Simulation summary

non-polar orthorhombic (Pbcn) Hf0.5Zr0.5O2 with Ti on 6.25% of the cation sites, clamped to the polar phase's (111) plane at +3% biaxial strain, in its own lowest orientation, one quasi-random Hf15Zr15Ti2O64 cell
functional: HSE06 on r2SCAN+rVV10 geometries
remark: not checked against measurements
energy relative to the polar Pca21 film: -14.8 meV per formula unit

antipolar orthorhombic (Pbca) HfO2 with Sr on 3.12% of the cation sites and compensating vacancies on 1.56% of the O sites, clamped to the polar phase's (111) plane at +2% biaxial strain, in its own lowest orientation, one quasi-random Hf31SrO63 cell
functional: HSE06 on r2SCAN+rVV10 geometries
remark: not checked against measurements
energy relative to the polar Pca21 film: -6.6 meV per formula unit

antipolar orthorhombic (Pbca) Hf0.5Zr0.5O2 with La on 6.25% of the cation sites and compensating vacancies on 1.56% of the O sites, clamped to the polar phase's (001) plane at -3% biaxial strain, in its own lowest orientation, one quasi-random Hf15Zr15La2O63 cell
functional: r2SCAN+rVV10
remark: not checked against measurements
energy relative to the polar Pca21 film: -76.3 meV per formula unit

Mg-doped tetragonal (P42/nmc) HfO2 with Mg on 3.12% of cation sites and compensating vacancies on 1.56% of O sites, Hf31MgO63 SQS supercell, one configuration, matched to the polar phase's (001) plane at 0% biaxial strain, own lowest-energy orientation
functional: r2SCAN+rVV10
remark: this method missed its lab check; the tetragonal cell is distorted, and is tetragonal only on average
energy relative to the polar Pca21 film: 61.6 meV per formula unit

Pca2₁ HfO2 with 6.25% Si on the cation sites, Hf30Si2O64 SQS supercell, one configuration, matched to the polar phase's (111) plane at 0% biaxial strain, own lowest-energy orientation
functional: HSE06 on r2SCAN+rVV10 geometries
remark: not checked against measurements
energy relative to the polar Pca21 film: 0.0 meV per formula unit

tetragonal polymorph of Hf0.5Zr0.5O2 (P42/nmc), Hf16Zr16O64 SQS supercell, one configuration, matched to the polar phase's (001) plane at -1% biaxial strain, own lowest-energy orientation
functional: DFT-PBEsol
remark: the same calculation in r2SCAN+rVV10 missed its lab check
energy relative to the polar Pca21 film: 50.4 meV per formula unit

monoclinic (P21/c) ZrO2 with Sc on 6.25% of the cation sites and compensating vacancies on 1.56% of the O sites, clamped to the polar phase's (001) plane at +2% biaxial strain, in its own lowest orientation, one quasi-random Zr30Sc2O63 cell
functional: r2SCAN+rVV10
remark: not checked against measurements
energy relative to the polar Pca21 film: -66.3 meV per formula unit

monoclinic (P21/c) HfO2 with Ce on 6.25% of the cation sites, clamped to the polar phase's (001) plane at -1% biaxial strain, in its own lowest orientation, one quasi-random Hf30Ce2O64 cell
functional: HSE06 on r2SCAN+rVV10 geometries
remark: not checked against measurements
energy relative to the polar Pca21 film: -41.8 meV per formula unit

monoclinic (P21/c) ZrO2 with Ce on 6.25% of the cation sites, clamped to the polar phase's (001) plane at -2% biaxial strain, in its own lowest orientation, one quasi-random Zr30Ce2O64 cell
functional: HSE06 on r2SCAN+rVV10 geometries
remark: not checked against measurements
energy relative to the polar Pca21 film: -35.6 meV per formula unit

O-deficient, Al-doped monoclinic HfO2 (P21/c), 6.25% of cation sites holding Al and 1.56% of O sites empty for charge neutrality, Hf30Al2O63 SQS supercell, one configuration, matched to the polar phase's (111) plane at -2% biaxial strain, own lowest-energy orientation
functional: DFT (r2SCAN)
remark: not checked against measurements; the polar phase is strongly distorted; the monoclinic phase is strongly distorted
energy relative to the polar Pca21 film: -12.0 meV per formula unit

Ca-doped polar orthorhombic HfO2 (Pca2₁) with Ca on 3.12% of cation sites and charge-compensating vacancies on 1.56% of O sites, Hf31CaO63 SQS supercell, one configuration, matched to the polar phase's (001) plane at -3% biaxial strain, own lowest-energy orientation
functional: DFT (LDA)
remark: not checked against measurements
energy relative to the polar Pca21 film: -63.8 meV per formula unit

Mg-doped polar orthorhombic Hf0.5Zr0.5O2 (Pca2₁) with Mg on 3.12% of cation sites and charge-compensating vacancies on 1.56% of O sites, Zr16Hf15MgO63 SQS supercell, one configuration, matched to the polar phase's (111) plane at +3% biaxial strain, own lowest-energy orientation
functional: DFT (LDA)
remark: not checked against measurements
energy relative to the polar Pca21 film: 0.0 meV per formula unit

antipolar Pbca-ZrO2 with 6.25% of the host cations replaced by yttrium and 6.25% by tantalum, Zr28Y2Ta2O64 SQS supercell, one configuration, matched to the polar phase's (001) plane at +2% biaxial strain, own lowest-energy orientation
functional: DFT (r2SCAN)
remark: not checked against measurements
energy relative to the polar Pca21 film: -10.4 meV per formula unit

Ge-doped t-ZrO2 (P42/nmc, 6.25% Ge on cation sites), Zr30Ge2O64 SQS supercell, one configuration, matched to the polar phase's (001) plane at -2% biaxial strain, own lowest-energy orientation
functional: DFT (r2SCAN)
remark: the same calculation in r2SCAN+rVV10 missed its lab check
energy relative to the polar Pca21 film: -19.1 meV per formula unit

antipolar orthorhombic (Pbca) Hf0.5Zr0.5O2 with Sc on 6.25% of the cation sites and compensating vacancies on 1.56% of the O sites, clamped to the polar phase's (111) plane at -1% biaxial strain, in its own lowest orientation, one quasi-random Hf15Zr15Sc2O63 cell
functional: DFT-PBEsol
remark: not checked against measurements
energy relative to the polar Pca21 film: -13.2 meV per formula unit

monoclinic (P21/c) ZrO2, clamped to the polar phase's (001) plane at 0% biaxial strain, in its own lowest orientation
functional: r2SCAN+rVV10
remark: not checked against measurements
energy relative to the polar Pca21 film: -30.3 meV per formula unit